{"compound": "hydroxylated bixbyite In2O3(111) with 3.4×10¹⁴ cm⁻² bridging OH groups", "system": "reaction O-H* + In(acac)3 → O-In(acac)2* + Hacac (first ligand exchange), 1.78 nm² cell", "method": "rev-vdW-DF2//r2SCAN+rVV10", "remark": "not checked against measurements", "adsorption energy before reaction (negative if bound) [eV]": -1.48, "reaction energy (from the separated reactants to the separated products) [eV]": -0.33, "reaction energy (from the separated reactants to the separated products, at the best site found) [eV]": -0.99, "reaction energy (from the separated reactants to the adsorbed products, before desorption) [eV]": -1.29, "desorption energy of the gaseous product [eV]": 0.95}
{"compound": "bare Si(001)(2×1) in a four-dimer periodic model", "system": "reaction Ge2H6(g) → GeH3* + GeH3* (dissociative adsorption; the two halves go to facing atoms of two dimer rows) at whichever two nearby dimer atoms give the lowest path (bare Si and bare Si), 1.18 nm² cell", "method": "RPBE//r2SCAN+rVV10", "remark": "not checked against measurements", "adsorption energy before reaction (negative if bound) [eV]": 0.07, "reaction energy (from the separated reactants to the product, at the best site found) [eV]": -1.76}
{"compound": "clean (111) surface of Cu", "system": "reaction Mo(CO)6 → Mo(CO)5* + CO* (dissociative adsorption), 0.88 nm² cell", "method": "RPBE//r2SCAN+rVV10", "remark": "not checked against measurements", "adsorption energy before reaction (negative if bound) [eV]": 1.85, "reaction energy (from the separated reactants to the product) [eV]": 0.74, "reaction energy (from the separated reactants to the product, at the best site found) [eV]": 0.68}
{"compound": "α-cristobalite SiO2(101) surface with 4.9 single silanols/nm²", "system": "etch step (*NH)2(*O)SiF + HCl(g) → (*NH)2SiClF + *OH (HCl breaking the Si-O back bond; NH in place of two of the site's O neighbours), 1.63 nm² cell", "method": "rev-vdW-DF2//r2SCAN+rVV10", "remark": "not checked against measurements", "adsorption energy before reaction (negative if bound) [eV]": -0.48, "reaction energy (from the separated reactants to the product) [eV]": 0.38, "reaction energy (from the separated reactants to the product, at the best site found) [eV]": 0.31}
{"compound": "bare Ge(001)-2×1 surface", "system": "reaction BCl3(g) → BCl2* + Cl* (dissociative adsorption; the two halves go to neighbouring atoms of two dimers in one row) at whichever two nearby dimer atoms give the lowest path (bare Ge and bare Ge), 2.56 nm² cell", "method": "r2SCAN+rVV10", "remark": "not checked against measurements", "adsorption energy before reaction (negative if bound) [eV]": -0.99, "reaction energy (from the separated reactants to the product) [eV]": -1.30}
{"compound": "otherwise hydrogen-terminated Si(001) 2x1 surface", "system": "reaction SiH2Cl2(g) → SiH2Cl* + Cl* (dissociative adsorption) at the two atoms of one dimer (bare Ge and bare Ge), 2.36 nm² cell", "method": "rev-vdW-DF2//r2SCAN+rVV10", "remark": "not checked against measurements", "adsorption energy before reaction (negative if bound) [eV]": -0.39, "reaction energy (from the separated reactants to the product) [eV]": -1.44}
{"compound": "unterminated amorphous HfO2", "system": "reaction HfCl4 → HfCl3* + Cl* (dissociative adsorption), 1.19 nm² cell", "method": "HSE06-D3(BJ)//r2SCAN+rVV10", "remark": "not checked against measurements; includes a rearrangement of the surface; one patch of a glass that a learned potential made", "adsorption energy before reaction (negative if bound) [eV]": -2.99}
{"compound": "otherwise clean AlAs(110) surface", "system": "reaction PH3(g) + CH3* → PH2* + CH4(g) (exchange with a surface group; the molecule's H atom bonds to the surface group's C atom, and the rest of the molecule stays on the surface) at a surface Al atom, a neighbouring As bears H, 1.36 nm² cell", "method": "rev-vdW-DF2//r2SCAN+rVV10", "remark": "not checked against measurements", "adsorption energy before reaction (negative if bound) [eV]": -0.97, "reaction energy (from the separated reactants to the separated products) [eV]": -0.59, "reaction energy (from the separated reactants to the adsorbed products, before desorption) [eV]": -0.78, "desorption energy of the gaseous product [eV]": 0.19}